Pt6STe5(010) slab (Cm, #8), 11.7 Å film by GGA-PBEsol -> density of states within about 0.2 eV of the Fermi level 0.361 states/eV per atom
K4AgAuSbAs (Cm, #8) by GGA-PBEsol -> mean distance from Sb to its 2 nearest neighbours 2.660 Å, mean distance from As to its 2 nearest neighbours 2.509 Å
FeCo2Ni (P3m1, #156), neutral vacancy on the Co sublattice (next to 9 Co and 3 Fe), 36-atom cell, from the pure elements by GGA-PBEsol -> defect formation energy 2.11 eV
GeSSe (P3m1, #156), neutral vacancy on the Se sublattice (site 1 of 2), 24-atom cell by PBE+D3(BJ) -> mean outward shift of the defect site's first shell of neighbours 0.085 Å, largest shift of a host atom 0.086 Å